formula; symmetry; case; functional; electronic permittivity with the gap widened to HSE06's; static permittivity with the gap widened to HSE06's
InAlN2; Pmc21; -; PBEsol, with the gap widened to HSE06's; 5.2; 9.8
WSe₂; R3m, No. 160; -; PBEsol, with the gap widened to HSE06's; 12.3; 12.5
ordered Hg₀.₂₅Cd₀.₇₅S; P-43m, No. 215; -; PBEsol, with the gap widened to HSE06's; 6.0; 11.1
BaPdS₂; Cmcm, No. 63; carriers: electrons; PBEsol, with the gap widened to HSE06's; 6.3; 33.6
BaZnOTe; P6₃mc, No. 186; -; PBEsol, with the gap widened to HSE06's; 5.5; 12.4
defect chalcopyrite CdIn₂Se₄; -; -; PBEsol, with the gap widened to HSE06's; 6.6; 10.0
MgIn2SnO6; R3; carriers: holes; PBEsol, with the gap widened to HSE06's; 3.9; 11.6
Cd2SnSiP4; I-4; -; PBEsol, with the gap widened to HSE06's; 9.7; 12.5
rocksalt SrPo; -; -; PBEsol, with the gap widened to HSE06's; 6.2; 12.5
Ag₂SiSe₃; Cc, No. 9; -; PBEsol, with the gap widened to HSE06's; 7.3; 10.4
Ag₂GaAlTe₄; I-4, No. 82; -; PBEsol, with the gap widened to HSE06's; 8.3; 10.5
InGeSe3; P-31m; -; PBEsol, with the gap widened to HSE06's; 7.9; 13.9